Computed values

MoW2Te6, atomically thin sheet by PBEsol -> EA 3.6 eV
boron nitride [P-6m2, no. 187], atomically thin sheet, 2-layer stack by HSE06@PBE (remark: doubtful) -> EA 1.0 eV; vs measured: BN (cubic, F-43m): electron affinity = -0.3 eV
CdSn3O4 [Amm2, no. 38], atomically thin sheet, 2-layer stack by PBE+D3(BJ) (remark: doubtful) -> EA 4.3 eV
Y3AlO6 [Cm, no. 8], (010) facet, slab thickness = 3.5 Å by PBEsol -> EA 2.3 eV
ordered Ge0.2Si0.8 [C2/m, no. 12], (100) facet, 16.9 Å film with H-terminated surfaces by HSE06@PBE -> EA 3.5 eV
yttrium chloride [C2/m, no. 12], atomically thin sheet, 2-layer stack by PBE+D3(BJ) -> EA 3.5 eV
silicon, (001) facet, 8.2 Å film with H-terminated surfaces by WC -> EA 3.7 eV
WMoS4 [Pmma], sheet, 1 layer by rev-vdW-DF2 -> EA 4.3 eV